Calculated properties

crystal; symmetry; system; theory; distance from H to In (the 2 nearest In among the neighbors of H and of its starting site) [Å]; stretching force constant between H and In (the 2 nearest In among the neighbors of H and of its starting site) [eV/Å²]; distance from H to In (the 3rd to 4th nearest In among the neighbors of H and of its starting site) [Å]; stretching force constant between H and In (the 3rd to 4th nearest In among the neighbors of H and of its starting site) [eV/Å²]
zinc-blende InP; F-43m; H on P's site, neutral, H relaxed off the site, like an interstitial beside a vacancy; r2SCAN; 2.01; 1.2; 3.30; 0.1